With HSE06, we obtain for a vacancy of P in zinc-blende GaP in F-43m (charge -2, spin 1/2, about C2 symmetry, nucleus: P with 4 Ga at 2.36 to 2.39 Å, 6.39 Å from the atom with the most spin, mean of 2 alike) (remark: this charge is never the stable one; the isotropic part lacks core polarization) a principal ³¹P hyperfine value (smallest in size) of 62.4 MHz, a principal ³¹P hyperfine value (middle in size) of 64.3 MHz and a principal ³¹P hyperfine value (largest in size) of 72.2 MHz.
With HSE06, we obtain for a substitutional P impurity at the Ge site adjacent to a missing Si atom in zincblende Si0.5Ge0.5 in F-43m (an ordered alloy, charge 0, spin 1/2, about Cs symmetry, nucleus: P with 3 Si at 2.30 Å, part of the defect, 3.86 Å from the atom with the most spin) (remark: the isotropic part lacks core polarization) a principal ³¹P hyperfine value (smallest in size) of 13.5 MHz, a principal ³¹P hyperfine value (middle in size) of 13.7 MHz and a principal ³¹P hyperfine value (largest in size) of 18.9 MHz.
With HSE06, we obtain for a substitutional P impurity at the Si site in sinoite (Si2N2O) (charge 0, spin 1/2, about C1 symmetry, nucleus: P with 1 O at 1.69 Å and 3 N at 1.70 to 1.81 Å, part of the defect and with the most spin) (remark: this charge is never the stable one; the isotropic part lacks core polarization) a principal ³¹P hyperfine value (smallest in size) of 3043 MHz, a principal ³¹P hyperfine value (middle in size) of 3086 MHz and a principal ³¹P hyperfine value (largest in size) of 3437 MHz.
With HSE06, we obtain for a substitutional O impurity at the N site adjacent to a substitutional P impurity at the Si site in β-Si3N4 in P6_3/m (charge -1, spin 1/2, on the N site with 3 Si at a mean 1.73 Å, about C1 symmetry, nucleus: P with 2 N at 1.74 to 1.76 Å, part of the defect and with the most spin) (remark: this charge is never the stable one; the isotropic part lacks core polarization) a principal ³¹P hyperfine value (smallest in size) of 50.3 MHz, a principal ³¹P hyperfine value (middle in size) of 77.8 MHz and a principal ³¹P hyperfine value (largest in size) of 852 MHz.
With HSE06, we obtain for a vacancy of In in zinc-blende InP in F-43m (charge -1, spin 1, about C2v symmetry, nucleus: P with 4 In at 2.56 to 2.57 Å, 4.09 Å from the atom with the most spin, mean of 4 alike) (remark: a lower, rearranged state exists; the ground state is unsure; the isotropic part lacks core polarization) a principal ³¹P hyperfine value (smallest in size) of 8.12 MHz, a principal ³¹P hyperfine value (middle in size) of 8.46 MHz and a principal ³¹P hyperfine value (largest in size) of 31.6 MHz.
Calculations on P on Si's site next to a vacancy of C in 4H-SiC in P63mc (4H polytype, charge +2, spin 1/2, on the quasi-cubic site of C and the quasi-cubic site of Si, about C3v symmetry, nucleus: P with 3 C at 1.81 Å, part of the defect and with the most spin) with HSE06 (remark: the isotropic part lacks core polarization) yield a principal ³¹P hyperfine value (smallest in size) of 891 MHz, a principal ³¹P hyperfine value (middle in size) of 891 MHz and a principal ³¹P hyperfine value (largest in size) of 1336 MHz.
Calculations on As on Si's site next to P on Si's site in alpha-quartz SiO2 in P3221 (charge +1, spin 1/2, about C1 symmetry, nucleus: P with 4 O at 1.52 to 1.54 Å, part of the defect, 3.14 Å from the atom with the most spin) with HSE06 (remark: this charge is never the stable one; the isotropic part lacks core polarization) yield a principal ³¹P hyperfine value (smallest in size) of 6.11 MHz, a principal ³¹P hyperfine value (middle in size) of -9.48 MHz and a principal ³¹P hyperfine value (largest in size) of -10.4 MHz.
Calculations on a substitutional P impurity at the Ga site in zincblende GaAs (charge +1, spin 1/2, about C3v symmetry, nucleus: P with 4 As at 2.42 to 2.46 Å, part of the defect, 2.46 Å from the atom with the most spin) with HSE06 (remark: the isotropic part lacks core polarization) yield a principal ³¹P hyperfine value (smallest in size) of 2902 MHz, a principal ³¹P hyperfine value (middle in size) of 2902 MHz and a principal ³¹P hyperfine value (largest in size) of 2938 MHz.